When hexagonal BaSn$_3$ (space group P6$_3$/mmc) is calculated with r²SCAN, the density ρ is 6.34 g cm⁻³, the cohesive energy is 3.45 eV per atom and the total density of states (TDOS) at E$_F$ is 0.403 per eV per atom. When beta-VO(PO$_4$) (space group Pnma) (temperature: 300) is calculated with Boltzmann equation in PBEsol, the isotropic average of κ$_{ph}$ at room temperature from the Peierls-Boltzmann equation at the PBEsol level is 4.77 W m⁻¹ K⁻¹, the smallest principal value of the PBEsol BTE lattice thermal conductivity tensor at room temperature is 2.52 W m⁻¹ K⁻¹, the ratio of κ$_{ph}$ in the most conductive direction to that in the least conductive (300 K, Boltzmann equation, PBEsol) is 3.40, the mean relative phonon linewidth at room temperature (BTE, PBEsol) is 1.9 % and the fraction of lattice thermal conductivity due to wave-like tunneling at room temperature from the Boltzmann transport equation with PBEsol is 11 %.